Ca2 Ga3 Ir4 Zr1 (P-4m2) / DFT-r2SCAN / Fermi-level density of states g(EF) in the presence of SOC 0.54 per eV per atom
Sc4RuPt3 (P4/mmm) / DFT-r2SCAN / ε″ (interband, 3 eV) 7.9 / ε″ (interband, 5 eV) 17
F6 In1 Mn1 Na1 (P42nm) / r2SCAN+U / electron effective mass mn* (density of states) 0.58 mₑ / conduction-band effective DOS at 300 K 1.1e+19 cm^-3 / CB1–CB2 separation within the CBM spin channel 1.18 eV / hole effective mass mh* 30 mₑ / effective hole mass for density of states calculations 21 mₑ / effective density of states at the valence band edge at 300 K 2.3e+21 cm^-3
F1 Se1 Tl2 (P4/nmm) / r2SCAN+rVV10 / theoretical Eg 0.0 eV